First-principles data

GGA-PBEsol predicts that Nb10Si6C in P-31m, no. 162 has a formation energy per atom of -0.8 eV per atom.
GGA-PBEsol gives CdMn3Se2Te2 in R3m (remark: not the ground state) a net magnetic moment μ of 1.8 μ_B/atom.
GGA-PBEsol predicts that In4HgSb4Se in R3m, no. 160 (ε = +1.6% along [11-20], all other strain components zero) has a calculated Eg of 0.0 eV.
mBEEF predicts that Zn2GeVAs4 in I-42m, no. 121 (at the lattice parameters of Zn2GeSiAs4) has a net magnetic moment μ of 0.1 μ_B/atom.